| Compound | Symmetry | System | Theory | Remark | Result |
|---|---|---|---|---|---|
| beta-Ga2O3 | C2/m | N on O's site next to Zr on Ga's site, in its lowest form at each charge | HSE | the pair may not be bound; not checked against measurements | relaxation volume ΔV_rel of the +1 charge state, Fermi energy at the valence band edge 10.4 Å³; relaxation volume in charge state +1 with the Fermi level at the conduction band minimum 17.9 Å³ |
| monoclinic hafnium oxide | P21/c | strontium-fluorine pair (Sr_{Hf}–F_{O}), ground-state structure at each charge state q | DD-r2SCAN | not checked against measurements | relaxation volume ΔV_rel of the -1 charge state, Fermi energy at the valence band edge 13.7 Å³; relaxation volume in charge state -1 with the Fermi level at the conduction band minimum 12.4 Å³; formation energy shift per percent of tensile biaxial (001) strain, q = -1, at EF = EV -253 meV/%; linear coefficient of E_f(ε) for uniaxial stress in the [100] direction, ε > 0 in tension, charge state -1, εF at the VBM -130 meV/% |
| cubic diamond (carbon) | - | sulfur-sulfur pair (S_{C}–S_{C}), ground-state structure at each charge state q | HSE | - | defect relaxation volume for q = 0 15.3 Å³; slope of the defect formation energy versus biaxial strain in the (001) plane (tensile positive) for charge state 0 -791 meV/%; minimum ∂E_form/∂ε over orientations, uniaxial tension along [110] with lateral relaxation, charge state 0 -540 meV/%; strain derivative of the defect formation energy for uniaxial stress along [110] (tensile strain positive), charge state 0, maximum over defect orientations -243 meV/% |
| sapphire (alumina) | - | hafnium-calcium pair (Hf_{Al}–Ca_{Al}), ground-state structure at each charge state q | r²SCAN | not checked against measurements | defect relaxation volume for q = 0 22.1 Å³; slope of the defect formation energy versus biaxial strain in the (001) plane (tensile positive) for charge state 0 -669 meV/%; strain derivative of the defect formation energy under uniaxial tension along [100], charge state 0 -236 meV/% |
| 4H-silicon carbide | P63mc | fluorine-magnesium pair (F_{i}–Mg_{Si}), ground-state structure at each charge state q | r²SCAN | the spin is unsure; not checked against measurements | relaxation volume ΔV_rel of the +1 charge state, Fermi energy at the valence band edge 15.4 Å³; relaxation volume in charge state +1 with the Fermi level at the conduction band minimum 15.8 Å³; formation energy shift per percent of tensile biaxial (001) strain, q = +1, at EF = EV -324 meV/%; lowest slope of formation energy vs. tensile strain among defect orientations, uniaxial stress along [100], charge +1, Fermi level at the valence band maximum -133 meV/%; max. dE_f/dε over orientations (uniaxial stress ∥ [100], tensile ε > 0, q = +1, EF = E_VBM) -128 meV/% |
| monoclinic zirconia | - | yttrium-niobium pair (Y_{Zr}–Nb_{Zr}), ground-state structure at each charge state q | DD-r2SCAN | not checked against measurements | relaxation volume ΔV_rel of the +1 charge state, Fermi energy at the valence band edge 2.0 Å³; relaxation volume in charge state +1 with the Fermi level at the conduction band minimum 2.3 Å³ |
| rutile germanium dioxide | P42/mnm | aluminum-aluminum pair (Al_{Ge}–Al_{Ge}), ground-state structure at each charge state q | HSEsol | not checked against measurements | relaxation volume ΔV_rel of the -1 charge state, Fermi energy at the valence band edge 0.0 Å³; relaxation volume in charge state -1 with the Fermi level at the conduction band minimum -8.3 Å³ |
| HfZrO4 (HZO) | Pc | hydrogen-scandium pair (H_{i}–Sc_{Hf}), ordered phase of the alloy, minimum-energy defect configuration at each q | DD-r2SCAN | not checked against measurements | relaxation volume ΔV_rel of the -2 charge state, Fermi energy at the valence band edge 4.4 Å³; relaxation volume in charge state -2 with the Fermi level at the conduction band minimum 0.0 Å³; formation energy shift per percent of tensile biaxial (001) strain, q = -2, at EF = EV -18 meV/%; linear coefficient of E_f(ε) for uniaxial stress in the [100] direction, ε > 0 in tension, charge state -2, εF at the VBM 65 meV/% |
| Ru2Al3 | I4/mmm | Cl on Al's site near Al on Ru's site | r²SCAN | - | relaxation volume in a 245-site supercell 6.6 Å³; distance from the point-defect atom to the closest ruthenium atom 2.33 Å; QTAIM charge of the Cl defect atom -0.71 e |
| B1 magnesium oxide | - | gallium-gallium pair (Ga_{Mg}–Ga_{Mg}), ground-state structure at each charge state q | r²SCAN | the pair may not be bound; not checked against measurements | relaxation volume ΔV_rel of the +2 charge state, Fermi energy at the valence band edge 0.7 Å³; relaxation volume in charge state +2 with the Fermi level at the conduction band minimum 20.3 Å³; lowest (most negative or least positive) strain derivative of the formation energy among defect orientations, (001) biaxial tension, charge state +2, Fermi level at the valence band maximum -16 meV/%; maximum dE_f/dε over defect orientations for biaxial tensile strain in the (001) plane, q = +2, EF at the VBM -7 meV/%; lowest slope of formation energy vs. tensile strain among defect orientations, uniaxial stress along [110], charge +2, Fermi level at the valence band maximum -10 meV/%; max. dE_f/dε over orientations (uniaxial stress ∥ [110], tensile ε > 0, q = +2, EF = E_VBM) -4 meV/% |
| zinc-blende InP | F-43m | Fe on In's site, in its lowest form at each charge | DD-r2SCAN | - | defect relaxation volume for q = 0 -12.3 Å³; slope of the defect formation energy versus biaxial strain in the (001) plane (tensile positive) for charge state 0 50 meV/%; strain derivative of the defect formation energy under uniaxial tension along [110], charge state 0 25 meV/% |
| zinc-blende gallium phosphide | - | silver atom occupying a gallium lattice site (Ag_{Ga}), ground-state structure at each charge state q | HSE | not checked against measurements | relaxation volume ΔV_rel of the -1 charge state, Fermi energy at the valence band edge 4.4 Å³; relaxation volume in charge state -1 with the Fermi level at the conduction band minimum 7.7 Å³; formation energy shift per percent of tensile biaxial (001) strain, q = -1, at EF = EV -28 meV/%; lowest slope of formation energy vs. tensile strain among defect orientations, uniaxial stress along [110], charge -1, Fermi level at the valence band maximum -38 meV/%; max. dE_f/dε over orientations (uniaxial stress ∥ [110], tensile ε > 0, q = -1, EF = E_VBM) 11 meV/% |